Computed values

compound	system	method	remark	result
Ir(CH2CHCH2)3* dissociation to Ir(CH2CHCH2)2(CH2CHCH)* + H* on CO/Ir(111) with 5.6 CO species/nm²	in-plane cell area 1.61 nm²	RPBE//rev-vdW-DF2	the barrier may be too high, as the path starts above the reactants' lowest state; any barrier to entering the layer is left out	transition-state energy relative to the gas-phase reactant 1.66 eV
β-ZrF4(100)	ligand transfer F* + CH3COCl → Cl* + CH3COF, which hands Cl to a top Zr atom (originally bonded to 6 F), 1.54 nm² cell	transition-state theory on ωB97M-V//r2SCAN+rVV10	r2SCAN+rVV10 missed its lab check on barriers; a higher saddle may lie on the way; a lower path may exist; the products lie above the transition state	common logarithm of the reaction frequency per free site in s⁻¹ at 250 °C, gas supplied at 1 Torr 2.9; common logarithm of the reaction frequency per free site in s⁻¹ at 350 °C, gas supplied at 1 Torr 2.5; lg(k/s⁻¹) at 150 °C, reactant already adsorbed 1.0; lg(k/s⁻¹) at 250 °C, reactant already adsorbed 3.3; lg(k/s⁻¹) at 350 °C, reactant already adsorbed 4.9